DFT results

compound, space group, method, reflectance (450 nm) [%], reflectance (550 nm) [%], reflectance (633 nm) [%], reflectance (650 nm) [%]
Ni₃Ga₂Al, P4/mmm, r²SCAN, 44, 41, 35, 36
TaP, I4₁md, r²SCAN, 46, 47, 47, 47
BaPb₃, R3̄m, r²SCAN, 65, 65, 64, 65
Cr₂IrC, R3m, r²SCAN, 67, 67, 63, 63